First-principles data

PBEsol run on Sc3InN4 (space group P4/mmm), (110) surface, 11.3 Å film finished: surface energy = 1.2 J/m2
LDA run on body-centered cubic Nb (110), 4.7 Å slab (remark: doubtful: it includes the strain energy of another functional's geometry) finished: surface energy = 2.4 J/m2; vs expt.: Nb (Im-3m): mean surface energy = 2.1 J/m² (high temperature, printed temperature unit doubtful)
PBE run on V2Cl (001) (space group C222, #21), 17.2 Å slab finished: surface energy = 3.8 J/m2
r²SCAN run on wurtzite AlN (space group P63mc), (10-10) surface, 16.2 Å film finished: surface energy = 2.4 J/m2
PBEsol run on ordered ZnSe0.5Te0.5 (11-20) (space group R3m, #160), 6.2 Å slab finished: surface energy = 0.4 J/m2
PBEsol run on PtAl (110) (space group P4/mmm, #123), 6.8 Å slab (remark: doubtful: it includes the strain energy of another functional's geometry) finished: surface energy = 1.2 J/m2
SevenNet-0 (machine-learned potential) run on face-centered cubic Rh (110), 5.3 Å slab finished: surface energy = 1.7 J/m2
LDA run on MnCoSeTe (space group P3m1), (11-20) surface, 8.0 Å film (remark: doubtful: it includes the strain energy of another functional's geometry) finished: surface energy = 0.8 J/m2
PBE run on GaP (space group R-3m), (11-20) surface, 7.8 Å film finished: surface energy = 0.8 J/m2; vs expt.: GaP (zinc-blende, F-43m): surface energy = 1.9 J/m² ((110) face)
PBEsol run on V2CN (space group P4/mmm), (110) surface, 6.2 Å film (remark: doubtful: it includes the strain energy of another functional's geometry) finished: surface energy = 1.5 J/m2
PET-MAD-S 1.6 (machine-learned potential) run on In5P3AsSb (11-20) (space group R3m, #160), 8.7 Å slab finished: surface energy = 0.6 J/m2
PBE run on rhombohedral Sb (0001) (space group R-3m, #166), 3.7 Å slab finished: surface energy = 0.1 J/m2
PBEsol run on chalcopyrite MgSnAs2 (110) (space group I-42d, #122), 4.3 Å slab finished: surface energy = 0.5 J/m2
PBEsol+D3 run on CdO (space group P42/mnm), (001) surface, 3.6 Å film (remark: doubtful: it includes the strain energy of another functional's geometry) finished: surface energy = 1.2 J/m2; vs expt.: CdO (Fm-3m): mean surface energy = 0.5 J/m² (rough surface enthalpy from heat of dissolution of powder, heat of solution calorimetry)
SCAN run on B1 KF (001), 5.3 Å slab (remark: doubtful: it includes the strain energy of another functional's geometry) finished: surface energy = 0.2 J/m2
r²SCAN run on YLuO3 (11-20) (space group P3m1, #156), 5.5 Å slab finished: surface energy = 1.7 J/m2